DFT results

| Compound | Symmetry | System | Method | Remark | Result |
|---|---|---|---|---|---|
| monoclinic Sb2SO6 | C2/c | -0.75% (010) biaxial strain | HSE | - | theoretical min. direct gap 4.521 eV |
| monoclinic SrBa3I4Br4 | Pm | - | PET-OMat-S (machine-learned potential) | - | volume 37.8 Å³/atom |
| tetragonal ZnCoMn2 | P4mm | +1.5% (100) biaxial strain | PET-OMat-S (machine-learned potential) | without LO-TO splitting | highest Γ-point phonon frequency 241 1/cm |
| rhombohedral Y2CO | R-3m | - | HSE | doubtful | theoretical energy band gap 0.40 eV |
| tetragonal ZnLa3N | P4/mmm | - | WC | - | volume 23.6 Å³/atom |
| La2Ag3Al | Cm | - | r2SCAN+SOC | - | formation energy per atom -0.36 eV/atom |
| orthorhombic AlBP2 | Pmn2_1 | under uniaxial strain of +2.4% in the [001] direction, other dimensions fixed | evGW0@r2SCAN | - | theoretical energy band gap 1.46 eV |
| hexagonal AlScCO | P6_3mc | under uniaxial strain of +1.6% in the [1-100] direction, other dimensions fixed | r²SCAN | - | theoretical min. direct gap 2.611 eV |